Formula; Space group; Method; Shear modulus [GPa]; Young's modulus of elasticity [GPa]
Ta2BeSi (tantalum beryllium silicide); P2_1/m; r²SCAN; 150.5; 366
HfMoP (hafnium molybdenum phosphide); P-62m; r²SCAN+rVV10; 132; 330
Mg4Rh3Au intermetallic; R-3m; r²SCAN; 61; 158
Zn2GeS4; Pmn2_1; r²SCAN; 27; 67
ScNi3Ga2 intermetallic; P6_3/mmc; r²SCAN; 71; 183
tetragonal cesium azide; I4/mcm; r²SCAN; 6; 17
NaGaS2O8; C2/m; r²SCAN+rVV10; 40; 96
CeFeCo intermetallic; Imma; r²SCAN; 22; 62
Co2LaGeN; Cmcm; r²SCAN; 74; 187
CoAl2 intermetallic; Fd-3m; r²SCAN; 83; 209
ScZn2SbO6; R3; r²SCAN; 84; 219
B1 lanthanum antimonide; -; r²SCAN+rVV10; 34; 85